1. AuIn (space group #194): optB88-vdW density of states within about 0.4 eV of the Fermi energy 0.401 states/eV per atom
2. Ru2Al3 (space group #139), substitutional Ni on the Al site (next to 9 Al and 5 Ru), 1 in every 27 substituted: r2SCAN-L density of states within about 0.4 eV of the Fermi energy 0.441 states/eV per atom
3. FeNi4 (space group #166), substitutional Cu on the Ni site (next to 3 Fe and 9 Ni), 1 in every 28 substituted: PET-OMat-S (machine-learned potential) ΔE_sub 0.28 eV
4. NiZrGeAs (space group #129), substitutional Pt on the Ni site, 1 in every 8 substituted: DFT-r2SCAN density of states within about 0.4 eV of the Fermi energy 0.483 states/eV per atom, spin polarization near EF -31.03 %, largest single-site spin moment (m_max) 0.480 μB